Simulation summary

We ran HSE06 ΔSCF on r²SCAN+rVV10 geometries on an N atom (bonded to 2 C and Hf; one of 3 alike) of intact adsorbed Hf(NMe2)4 on aminated monoclinic HfO2(001), with 3.8 bridging NH2 and 3.8 bridging OH per nm² (coverage 0.95 per nm²) (remark: its lab check passed, but had no case like this; the surface is metastable, as it has a lower form; at best metastable, as a reacted form is lower) and found that its N 1s binding energy (referenced to the vacuum level of the adsorbate-free surface, calibrated to one measured line) is 401.93 eV. We ran PBEsol ΔSCF on r²SCAN+rVV10 geometries on a surface N atom (bonded to 2 Si, and to B of the adsorbate; 0.2 Å below the adsorbate-free surface's top heavy atom) beside reacted BF3 (split into BF2 (on N and Si) and F (on Si)) on clean β-Si₃N₄(0001) slab (coverage 0.67 per nm²) (remark: its lab check passed, but had no case like this; the surface is metastable, as it has a lower form; other products may be lower) and found that its N 1s binding energy (referenced to the vacuum level of the adsorbate-free surface, calibrated to one measured line) is 404.43 eV and its N 1s chemical shift referenced to the substrate's own N 1s line is 1.62 eV.